Computed values

| Compound | Space group | Case | Method | Density of states within about 0.2 eV of the Fermi energy [states/eV per atom] |
|---|---|---|---|---|
| Ru₃FeSc₂C₂P₂ | Cm | -1.6% biaxial strain parallel to (100) | DFT-LDA | 0.414 |